Computed values

Task: estimate the r²SCAN+rVV10 result for PdNiGe in P4/nmm (+1.5% uniaxial strain along [110], other dimensions held).
Answer: N(E) within ~0.2 eV of EF 0.163 states/eV per atom, E_strained − E_unstrained 2.547 meV per atom and σ (uniaxial, tension positive) 3.973 GPa

Q: What does HSE06+D3(BJ) give for trigonal ZrTiSe2Te2 in P3m1, trigonal (+1% uniaxial strain along [11-20], other dimensions held)?
A: The N(E) within ~0.2 eV of EF is 0.194 states/eV per atom, the E_strained − E_unstrained is 0.871 meV per atom and the σ (uniaxial, tension positive) is 1.070 GPa.

Task: estimate the optB86b-vdW result for tetragonal ScZr2 in I4/mmm, tetragonal.
Answer: N(E) within ~0.2 eV of EF 1.545 states/eV per atom

Q: What does HSE06 give for Nb6Cr in C2/m (+1% uniaxial strain along [100])?
A: The N(E) within ~0.2 eV of EF is 0.913 states/eV per atom, the E_strained − E_unstrained is 0.576 meV per atom and the σ (uniaxial, tension positive) is 1.326 GPa.

Task: estimate the rev-vdW-DF2 result for W2MoC2Si in Amm2.
Answer: N(E) within ~0.2 eV of EF 0.428 states/eV per atom

Q: What does OFR2 give for orthorhombic Sr2IrGe in Amm2, orthorhombic?
A: The N(E) within ~0.2 eV of EF is 0.539 states/eV per atom and the ⟨vF⟩ is 3.943 10⁵ m/s.

Task: estimate the PBEsol result for tetragonal In2PdNi in P4/mmm, tetragonal (+4.5% shear strain between [001] and [100]).
Answer: N(E) within ~0.2 eV of EF 0.401 states/eV per atom, ⟨vF⟩ 7.827 10⁵ m/s, E_strained − E_unstrained 6.341 meV per atom and shear stress σs 2.876 GPa

Task: estimate the MS2 result for rhombohedral RhCu in R-3m, rhombohedral.
Answer: N(E) within ~0.2 eV of EF 1.210 states/eV per atom and ⟨vF⟩ 3.818 10⁵ m/s